Simulation summary

rev-vdW-DF2 predicts that an ordered monolayer of the thiol C8H18S (R-SH → RS* + ½ H2, R = octyl) on bare Pd(111) (remark: not checked against measurements; r2SCAN+rVV10's magnetism here may be an artefact; a small difference, which magnifies errors) has a differential reaction energy per molecule from 3.81 to 4.36 molecules/nm² (negative = favorable) of -1.5 eV and a differential reaction energy per molecule from 4.36 to 5.09 molecules/nm² (negative = favorable) of -1.1 eV.
BEEF-vdW on rev-vdW-DF2 geometries predicts that an ordered monolayer of the alcohol C8H18O (R-OH → RO* + H*, R = octyl, H* on a surface anion) on unpassivated (110) face of rutile-structured SnO2 (remark: not checked against measurements; sensitive to the slab's thickness; a small difference, which magnifies errors) has a differential reaction energy per molecule from 2.33 to 3.11 molecules/nm² (negative = favorable) of -1.1 eV.
rev-vdW-DF2 gives an ordered monolayer of the thiol C6H5F9S (R-SH → RS* + H*, R = 1H,1H,2H,2H-perfluorohexyl, H* on a surface anion) on anatase-type TiO2 with a clean exposed (101) plane (remark: not checked against measurements; a small difference, which magnifies errors; at one density or more, protons moved, so the layer isn't quite the equation's product) a differential reaction energy per molecule from 2.07 to 2.58 molecules/nm² (negative = favorable) of -1.3 eV and a differential reaction energy per molecule from 2.58 to 3.45 molecules/nm² (negative = favorable) of -1.1 eV.
r2SCAN+rVV10 on rev-vdW-DF2 geometries gives an ordered monolayer of the alcohol C12H26O (R-OH → RO* + ½ H2, R = dodecyl) on clean Rh(111) single-crystal surface (remark: not checked against measurements; a small difference, which magnifies errors) a differential reaction energy per molecule from 4.02 to 4.60 molecules/nm² (negative = favorable) of -1.3 eV and a differential reaction energy per molecule from 4.60 to 5.36 molecules/nm² (negative = favorable) of 0.0 eV.
optB88-vdW on rev-vdW-DF2 geometries gives an ordered monolayer of the phosphonic acid C12H11O3P (R-PO(OH)2 → RPO3H* + ½ H2, R = biphenyl-4-yl) on clean Pt(111) single-crystal surface (remark: not checked against measurements; a small difference, which magnifies errors; at one density or more, includes a rearrangement of the surface) a differential reaction energy per molecule from 4.28 to 5.00 molecules/nm² (negative = favorable) of -1.7 eV.
BEEF-vdW on rev-vdW-DF2 geometries predicts that an ordered monolayer of the sulfonic acid C6H6O3S (R-SO3H → RSO3* + H*, R = phenyl, H* on a surface anion) on bare monoclinic HfO2(001) (remark: not checked against measurements; the surface may rebuild to a lower form; a small difference, which magnifies errors; at one density or more, includes a rearrangement of the surface) has a differential reaction energy per molecule from 2.53 to 3.79 molecules/nm² (negative = favorable) of -1.3 eV.
r2SCAN+rVV10 on rev-vdW-DF2 geometries gives an ordered monolayer of the phosphonic acid C12H11O3P (R-PO(OH)2 → RPO3H* + ½ H2, R = biphenyl-4-yl) on clean Ag(111) single-crystal surface (remark: not checked against measurements; a small difference, which magnifies errors) a differential reaction energy per molecule from 3.47 to 3.97 molecules/nm² (negative = favorable) of -3.1 eV and a differential reaction energy per molecule from 3.97 to 4.63 molecules/nm² (negative = favorable) of -2.2 eV.
optB88-vdW on rev-vdW-DF2 geometries predicts that an ordered monolayer of the thiol C11H25NS (R-SH → RS* + ½ H2, R = 11-aminoundecyl) on clean Cu(100) single-crystal surface (remark: not checked against measurements; without the metal adatoms that real thiolates bind; a small difference, which magnifies errors) has a differential reaction energy per molecule from 3.94 to 4.51 molecules/nm² (negative = favorable) of -2.5 eV and a differential reaction energy per molecule from 4.51 to 5.26 molecules/nm² (negative = favorable) of -3.0 eV.
BEEF-vdW on rev-vdW-DF2 geometries predicts that an ordered monolayer of the carboxylic acid C13H26O2 (R-COOH → RCOO* + H*, R = dodecyl, H* on a surface anion) on bare β-Ga2O3(010) (remark: not checked against measurements; the uncoated surface has a lower, rebuilt form; a small difference, which magnifies errors) has a differential reaction energy per molecule from 1.46 to 2.91 molecules/nm² (negative = favorable) of -2.6 eV and a differential reaction energy per molecule from 2.91 to 4.37 molecules/nm² (negative = favorable) of -2.5 eV.
r2SCAN+rVV10 on rev-vdW-DF2 geometries gives an ordered monolayer of the phosphonic acid C4H11O3P (R-PO(OH)2 → RPO3H* + H*, R = butyl, H* on a surface anion) on pristine (100) face of MgO (remark: not checked against measurements; a small difference, which magnifies errors) a differential reaction energy per molecule from 3.25 to 3.79 molecules/nm² (negative = favorable) of -2.3 eV.
BEEF-vdW on rev-vdW-DF2 geometries gives an ordered monolayer of the aminosilane C10H12F5NSi (O-H* + R-SiMe2(NMe2) → O-SiMe2R* + HNMe2, R = pentafluorophenyl) on 4H-SiC(0001) surface with 1 ML OH (one per outermost Si atom) (remark: not checked against measurements; on the hexagonally stacked one of this polytype's two terraces; a small difference, which magnifies errors) a differential reaction energy per molecule from 2.04 to 2.44 molecules/nm² (negative = favorable) of 3.4 eV and a differential reaction energy per molecule from 2.44 to 3.05 molecules/nm² (negative = favorable) of 1.9 eV.
optB88-vdW on rev-vdW-DF2 geometries predicts that an ordered monolayer of the thiol C6H5F9S (R-SH → RS* + ½ H2, R = 1H,1H,2H,2H-perfluorohexyl) on clean Ru(0001) single-crystal surface (remark: not checked against measurements; a small difference, which magnifies errors) has a differential reaction energy per molecule from 2.27 to 2.65 molecules/nm² (negative = favorable) of -3.4 eV and a differential reaction energy per molecule from 2.65 to 3.17 molecules/nm² (negative = favorable) of -2.7 eV.